First-principles data

* Ti2Sn2S7Se (P3m1): DFT-LDA (remark: doubtful: the gap is so narrow that the bands may be crossed or inverted) calculated Eg (direct) 0.194 eV
* Sr2Pt4SnGeSi2 (P-4m2), at 16 GPa: r2SCAN meta-GGA cell volume per atom 18 Å3/atom
* Ti4TaAl5 intermetallic (P4/mmm): r2SCAN meta-GGA a 2.813 Å, lattice constant c 20.43 Å, crystal density 5.210 g/cm³, mean NN distance 2.813 Å
* La4NiO8 (lanthanum nickel oxide) (Cmmm), +3% shear strain between [010] and [001]: DFT-LDA (remark: doubtful: the cells may differ in a second way, such as a distortion that only some of them made, so their differences needn't come from the stated change) calculated bandgap 0.8 eV
* Hg4Ag5 intermetallic (I4/mmm), on the lattice of Au4Ag5: r2SCAN meta-GGA mean NN distance 2.844 Å, average Hg-site bond length (12 nearest neighbors) 2.936 Å
* La8As2Sb2SeS3 (C2/m): PET-OMat-S (machine-learned potential) polycrystalline shear modulus in the Voigt-Reuss-Hill approximation 34.18 GPa, E_VRH 87.30 GPa, Voigt-Reuss-Hill Poisson ratio ν_VRH 0.277, longitudinal sound velocity vl (polycrystalline) 4.310 km s⁻¹, transverse sound velocity vt of the polycrystalline aggregate 2.393 km s⁻¹, Debye temperature derived from elastic moduli 257.7 K
* SmCo3B (samarium cobalt boride) (Pm-3m), on the lattice of SmRh3B: DFT (PBEsol) net magnetization 1.3 Bohr magnetons per atom
* Hf3AuCu2Zn3 (P-62m): r2SCAN meta-GGA formation energy from the elements -0.3 eV atom⁻¹
* Cu2GeSSe2 (Cmc21): HSE06 hybrid DFT calculated Eg (direct) 1.156 eV
* MgNi2Ga intermetallic (Fm-3m): DFT-LDA DOS near EF (about ±0.4 eV) 0.571 states/eV per atom
* HfNb3Co8Al4 intermetallic (Pm-3m): AM05 DOS near EF (about ±0.4 eV) 0.645 states/eV per atom, spin polarisation near the Fermi level 10.53 %, largest local magnetic moment (spin contribution) 0.845 μB
* Ba2Sc2Sn2O (barium scandium tin oxide) (I4/mmm), on the lattice of Ba2Y2Sn2O: r2SCAN meta-GGA mean NN distance 2.779 Å, average Sc-site bond length (2 nearest neighbors) 2.419 Å